{"compound": "GaN (gallium nitride)", "system": "Fe-Be pair (Fe(Ga)–Be(Ga)), charge -1, spin 5/2, about C1 symmetry, nucleus: Ga with 4 N at 1.93 to 1.97 Å, 3.12 Å from the atom with the most spin, mean of 2 alike", "method": "DD-PBE0 on HSE06 geometries", "CQ(⁶⁹Ga) [MHz]": -8.29, "atomic spin population (Voronoi partitioning) [electrons]": 0.012}